Computed values

PBEsol on HSE06 geometries predicts that Pt on Si's site in β-Si3N4 (P63/m) (charge -1, spin 1/2, about C1 symmetry, nucleus: N with 3 Si at 1.74 to 1.78 Å, 3.04 Å from the atom with the most spin) has an isotropic ¹⁴N hyperfine coupling a of 6.40 MHz, an axial ¹⁴N hyperfine coupling b (A∥ = a + 2b) of 1.80 MHz, a quadrupole coupling eQVzz/h of ¹⁴N of -1.85 MHz and a net spin on the atom (in its Voronoi cell) of 0.041 electrons. HSE06 predicts that a substitutional carbon impurity at the aluminum site (CAl) in AlN (aluminum nitride) (charge 0, spin 1/2, about Cs symmetry, nucleus: N with 1 C at 1.49 Å and 3 Al at 1.94 to 2.00 Å, 1.49 Å from the atom with the most spin, mean of 2 alike) has an isotropic ¹⁴N hyperfine coupling a of -2.63 MHz, an axial ¹⁴N hyperfine coupling b (A∥ = a + 2b) of 2.82 MHz, a quadrupole coupling eQVzz/h of ¹⁴N of 3.30 MHz, a field-gradient asymmetry η of 0.14, a net spin on the atom (in its Voronoi cell) of 0.045 electrons and a net s spin on the atom (in its PAW sphere) of -0.001 electrons.